{"formula": "BiInO₄", "sg": "Cmmm", "case": "-1.5% equibiaxial strain in (001)", "xc": "PBEsol", "E(ε) − E(0) [meV per atom]": 4.065, "avg. in-plane stress (+ = tension) [GPa]": -3.276}
{"formula": "BeCaBaSb₂", "sg": "Cmc2₁", "case": "+1.6% equibiaxial strain in (100)", "xc": "PBEsol", "E(ε) − E(0) [meV per atom]": 3.207, "avg. in-plane stress (+ = tension) [GPa]": 1.094}
{"formula": "Sn₂Zn₂As₃Sb", "sg": "C2", "case": "-1.6% equibiaxial strain in (001)", "xc": "PET-MAD-S 1.6 (machine-learned potential)", "E(ε) − E(0) [meV per atom]": 4.344, "avg. in-plane stress (+ = tension) [GPa]": -1.644}
{"formula": "ZnBeTe₂", "sg": "P3m1", "case": "-0.75% equibiaxial strain in (0001)", "xc": "PBEsol", "E(ε) − E(0) [meV per atom]": 1.120, "avg. in-plane stress (+ = tension) [GPa]": -0.915}
{"formula": "IrNaCs₂Cl₆", "sg": "Fm3̄m", "case": "[110] axis strained uniaxially by +1.6%", "xc": "rev-vdW-DF2", "E(ε) − E(0) [meV per atom]": -2.582, "uniaxial stress σ (positive in tension) [GPa]": 0.542}
{"formula": "LuKSe₂", "sg": "P3̄m1", "case": "-1% equibiaxial strain in (101̄0)", "xc": "PBEsol", "E(ε) − E(0) [meV per atom]": 1.481, "avg. in-plane stress (+ = tension) [GPa]": -0.879}
{"formula": "Tl2ZrCl4IBr", "sg": "Cm", "case": "+4.5% biaxial strain in the (001) plane, other dimensions held", "xc": "PET-OMat-S (machine-learned potential)", "remark": "doubtful: it relaxed to a cell whose proportions differ from the given one's by over 8%", "E(ε) − E(0) [meV per atom]": 7.095, "avg. in-plane stress (+ = tension) [GPa]": 0.583}
{"formula": "Al₃GaN₂P₂", "sg": "P3m1", "case": "+3% equibiaxial strain in (0001)", "xc": "vdW-DF2", "E(ε) − E(0) [meV per atom]": 17.48, "avg. in-plane stress (+ = tension) [GPa]": 5.423}
{"formula": "MgHgZn2Se4", "sg": "P-4m2", "case": "-4.5% biaxial strain in the (001) plane, other dimensions held", "xc": "r²SCAN", "E(ε) − E(0) [meV per atom]": 42.82, "avg. in-plane stress (+ = tension) [GPa]": -6.672}
{"formula": "Mn2Ge", "sg": "P63/mmc", "case": "+1% biaxial strain in the (0001) plane, other dimensions held", "xc": "SevenNet-0 (machine-learned potential)", "E(ε) − E(0) [meV per atom]": 1.895, "avg. in-plane stress (+ = tension) [GPa]": 2.294}
{"formula": "TiAl₂MgO₆", "sg": "R3", "case": "-3.6% strain along [0001], no Poisson relaxation", "xc": "PBEsol", "E(ε) − E(0) [meV per atom]": 13.23, "uniaxial stress σ (positive in tension) [GPa]": -12.85}
{"formula": "Ga₅P₂As₂Sb", "sg": "R3m", "case": "+0.5% equibiaxial strain in (101̄0)", "xc": "GFN1-xTB (tight binding)", "E(ε) − E(0) [meV per atom]": 0.343, "avg. in-plane stress (+ = tension) [GPa]": 0.509}
{"formula": "M-type lutetium orthotantalate", "sg": "C2/c", "case": "[001] axis strained uniaxially by -1%", "xc": "PBEsol", "E(ε) − E(0) [meV per atom]": 1.061, "uniaxial stress σ (positive in tension) [GPa]": -2.886}
{"formula": "tricopper nitride (Cu₃N)", "sg": "Pm3̄m", "case": "[111] axis strained uniaxially by -1.5%", "xc": "MACE-MPA-0 (machine-learned potential)", "E(ε) − E(0) [meV per atom]": 0.502, "uniaxial stress σ (positive in tension) [GPa]": -0.730}
{"formula": "AuIn2", "sg": "Fm-3m", "case": "-1.6% uniaxial strain along [111]", "xc": "PET-OMAD-S (machine-learned potential)", "E(ε) − E(0) [meV per atom]": 0.958, "uniaxial stress σ (positive in tension) [GPa]": -0.849}
{"formula": "indium orthotantalate (InTaO₄)", "sg": "Cmmm", "case": "[100] axis strained uniaxially by +1%", "xc": "LDA", "E(ε) − E(0) [meV per atom]": 1.440, "uniaxial stress σ (positive in tension) [GPa]": 4.395}
{"formula": "Sn₃Si₂Ge", "sg": "Imm2", "case": "-1.5% equibiaxial strain in (001)", "xc": "PET-OMat-S+D3(BJ) (machine-learned potential)", "E(ε) − E(0) [meV per atom]": 3.454, "avg. in-plane stress (+ = tension) [GPa]": -1.388}
{"formula": "NiCaF₆", "sg": "R3̄", "case": "+4.5% strain along [11̄00], no Poisson relaxation", "xc": "PET-MAD-S 1.6+D3(BJ) (machine-learned potential)", "E(ε) − E(0) [meV per atom]": 3.424, "uniaxial stress σ (positive in tension) [GPa]": 1.964}
{"formula": "Sn₃GeSi₆", "sg": "R3m", "case": "+1.12% shear, axes [0001] and [112̄0]", "xc": "PBEsol", "E(ε) − E(0) [meV per atom]": 0.343, "shear stress [GPa]": 0.409}
{"formula": "wurtzite ZnTe", "sg": "P63mc", "case": "+2.4% biaxial strain in the (10-10) plane", "xc": "vdW-DF3-opt1", "E(ε) − E(0) [meV per atom]": 7.909, "avg. in-plane stress (+ = tension) [GPa]": 2.126}
{"formula": "BeS", "sg": "P42/mnm", "case": "+1% uniaxial strain along [001]", "xc": "LDA", "E(ε) − E(0) [meV per atom]": 0.746, "uniaxial stress σ (positive in tension) [GPa]": 1.672}
{"formula": "SnCdPb₃S₅", "sg": "R3m", "case": "[0001] axis strained uniaxially by -1%", "xc": "r²SCAN", "E(ε) − E(0) [meV per atom]": 0.465, "uniaxial stress σ (positive in tension) [GPa]": -0.593}
{"formula": "MgGeP2O8", "sg": "C2/m", "case": "+1% uniaxial strain along [001]", "xc": "r²SCAN+D3(BJ)", "E(ε) − E(0) [meV per atom]": 0.397, "uniaxial stress σ (positive in tension) [GPa]": 1.218}
{"formula": "cubic Laves phase Co₂Yb", "case": "+3% equibiaxial strain in (001)", "xc": "HSE06", "remark": "doubtful", "E(ε) − E(0) [meV per atom]": -119.0, "avg. in-plane stress (+ = tension) [GPa]": -2.006}